crystal	symmetry	theory	remark	result
Ba3SiSe2S2O	Cm	LDA	doubtful	hole mass (harmonic mean over directions) 0.627 m_e
ZrSiN2O	#9	LDA	doubtful	hole mass (harmonic mean over directions) 1.853 m_e
Ir3RbCs2S6	#8	PBEsol	doubtful	hole mass (harmonic mean over directions) 0.890 m_e
Mg2Sn2P3As	C2	PBEsol	-	hole mass (harmonic mean over directions) 0.228 m_e; shear modulus (Hill average) 24.66 GPa; Young's modulus (Hill average) 64.77 GPa; Poisson's ratio (Hill average) 0.313; longitudinal speed of sound in a polycrystal 4.950 km/s
HgAlInSe4	I-4	LDA	-	hole mass (harmonic mean over directions) 0.200 m_e; energy of mixing from HgIn2Se4 and HgAl2Se4 in the I-4 structure 3.027 meV/atom
SnCu2SSe2	#36	HSE06	-	hole mass (harmonic mean over directions) 0.344 m_e
BaAsH	#160	GLLB-SC	-	hole mass (harmonic mean over directions) 0.356 m_e
InNaCs2Cl4	#10	PBEsol	-	hole mass (harmonic mean over directions) 1.140 m_e; shear modulus (Hill average) 7.28 GPa; Young's modulus (Hill average) 19.26 GPa; Poisson's ratio (Hill average) 0.323; longitudinal speed of sound in a polycrystal 2.862 km/s
GaOsNbBe	#216	MN15-L	-	hole mass (harmonic mean over directions) 0.367 m_e
TiGeSi2O8	#71	TASK	-	hole mass (harmonic mean over directions) 1.470 m_e
Na6S2Se	#139	HISS	doubtful	hole mass (harmonic mean over directions) 1.662 m_e
GaInZnTe4	#82	SOGGA	-	hole mass (harmonic mean over directions) 0.175 m_e
Ga2SSe2	Imm2	PBEsol	doubtful	hole mass (harmonic mean over directions) 1.012 m_e
GaTlLi2Se4	#82	r2SCAN	-	hole mass (harmonic mean over directions) 0.568 m_e
MnPbF6	#148	HSE06	-	hole mass (harmonic mean over directions) 0.868 m_e; largest spin moment on one atom 2.672 μB
Li4Sr3BaSb4	#12	PBEsol	-	hole mass (harmonic mean over directions) 0.179 m_e; shear modulus (Hill average) 27.74 GPa; Young's modulus (Hill average) 65.77 GPa; Poisson's ratio (Hill average) 0.185; longitudinal speed of sound in a polycrystal 3.985 km/s
Sn3S4Se2	P3m1	r2SCAN+D3(BJ)	-	hole mass (harmonic mean over directions) 0.628 m_e
SnHf3Zn4O12	#2	r2SCAN+D3(BJ)	doubtful	hole mass (harmonic mean over directions) 1.029 m_e
AlGa4As4N	#1	HSE06	-	hole mass (harmonic mean over directions) 0.218 m_e
ZrLiNaF6	#149	AM05	doubtful	hole mass (harmonic mean over directions) 6.823 m_e
InPb2O3F	#129	vdW-DF3-opt1	-	hole mass (harmonic mean over directions) 0.804 m_e
KCsSe	#216	PBEsol+SOC	-	hole mass (harmonic mean over directions) 2.485 m_e
Ba2La2S3OCl2	#6	r2SCAN	doubtful	hole mass (harmonic mean over directions) 5.305 m_e
ZnLiAsO4	#82	TASK	-	hole mass (harmonic mean over directions) 3.268 m_e
LaTeF	P4/nmm	MN12-L	-	hole mass (harmonic mean over directions) 0.402 m_e
BiRbCl3F	#8	HSE06	doubtful	hole mass (harmonic mean over directions) 2.491 m_e
MgCd3Te2SSe	Pm	PBEsol	-	hole mass (harmonic mean over directions) 0.261 m_e; shear modulus (Hill average) 14.07 GPa; Young's modulus (Hill average) 38.30 GPa; highest zone-centre vibration of the computed cell 308.7 cm⁻¹; energy of mixing from MgCd3S3Se and MgCd3Te3Se in the Pm structure -2.063 meV/atom; Poisson's ratio (Hill average) 0.361
Rb2SeO2F4	#139	HSE06	doubtful	hole mass (harmonic mean over directions) 7.061 m_e
AuLaBaTe3	#11	r2SCAN	doubtful: this method may have relaxed the cell to another structure than the given one	hole mass (harmonic mean over directions) 0.453 m_e
Na2Sr2AsPO8	#38	PBEsol	-	hole mass (harmonic mean over directions) 3.010 m_e
La2Ti2O7	C2/m	OFR2	doubtful	hole mass (harmonic mean over directions) 1.618 m_e
InCaO6I	#149	r2SCAN+D3(BJ)-ATM	-	hole mass (harmonic mean over directions) 4.228 m_e